First-principles data

crystal	space group	case	method	remark	isotropic ²⁹Si hyperfine coupling a [MHz]	axial ²⁹Si hyperfine coupling b (A∥ = a + 2b) [MHz]
Si-I	-	vacancy-fluorine pair (V_Si–F_i), charge 0, spin 1/2, about Cs symmetry, nucleus: Si with 3 Si at 2.35 to 2.48 Å, 3.84 Å from the atom with the most spin, mean of 2 alike	r²SCAN on HSE06 geometries	the isotropic part lacks core polarization	-35.6	-1.53
4H-SiC	-	substitutional fluorine on the carbon site (F_C), 4H polytype, charge +2, spin 1/2, on the quasi-cubic site of C, about Cs symmetry, nucleus: Si with 4 C at 1.88 to 1.89 Å, 3.14 Å from the atom with the most spin	r²SCAN on HSE06 geometries	this charge is never the stable one; the isotropic part lacks core polarization	-106	-1.19
α-quartz SiO2	P3221	vacancy of O next to a vacancy of Si, charge -1, spin 1/2, about C1 symmetry, nucleus: Si with 4 O at 1.60 to 1.62 Å, 6.52 Å from the atom with the most spin	PBEsol on HSE06 geometries	the isotropic part lacks core polarization	-2.44	-0.52
zincblende Si0.5Ge0.5	F-43m	boron at an interstitial site (B_i), an ordered alloy, charge 0, spin 1/2, about Cs symmetry, nucleus: Si with 1 B at 1.96 Å and 3 Ge at 2.38 to 2.47 Å, 2.92 Å from the atom with the most spin	DD-PBE0 on HSE06 geometries	this charge is never the stable one; the isotropic part lacks core polarization	-59.8	-0.40